First-principles data

At the LDA level, KTe (dipotassium ditelluride) [P63/mmc] (remark: without LO-TO splitting) shows an ω_max(Γ) of 172 cm-1.

According to PET-MAD-S 1.6+D3(BJ) (machine-learned potential), CdMg6S7 [R3m] (remark: without LO-TO splitting) has an ω_max(Γ) of 426 cm-1.

According to GGA-PBEsol, Mg6ZnO7 [I4/mmm] (biaxially strained by +1.6% in the (110) plane) (remark: without LO-TO splitting) has an ω_max(Γ) of 633 cm-1.

According to GGA-PBEsol, AuLaO2 [R-3m] (remark: without LO-TO splitting) has an ω_max(Γ) of 642 cm-1.

At the GGA-PBEsol level, NbPt3 [Pm-3m] (+1% biaxial strain in the (001) plane) (remark: without LO-TO splitting) shows an ω_max(Γ) of 168 cm-1.

According to r²SCAN, Mg3CdS4 [P-43m] (-0.75% uniaxial strain along [001]) (remark: without LO-TO splitting) has an ω_max(Γ) of 344 cm-1.

According to PET-OMAD-S+D3(BJ) (machine-learned potential), MgHgZn2Te4 [P-4m2] (remark: without LO-TO splitting) has an ω_max(Γ) of 295 cm-1.

According to PET-OMAD-S (machine-learned potential), ZrTi2RuN4 [R3m] (remark: without LO-TO splitting) has an ω_max(Γ) of 633 cm-1.

According to PET-MAD-S 1.6 (machine-learned potential), PtAu2Zn3 [P4/mmm] (remark: without LO-TO splitting) has an ω_max(Γ) of 195 cm-1.

At the GGA-PBEsol level, Cd5OTe4 [I-4m2] (remark: without LO-TO splitting) shows an ω_max(Γ) of 282 cm-1.

At the GGA-PBEsol level, ZnHgS2 [P3m1] (constrained to the ZnHgSe2 lattice) (remark: without LO-TO splitting) shows an ω_max(Γ) of 271 cm-1.

According to HSE, LiSrZnF6 [P312] (+0.75% biaxial strain in the (0001) plane) (remark: without LO-TO splitting) has an ω_max(Γ) of 446 cm-1.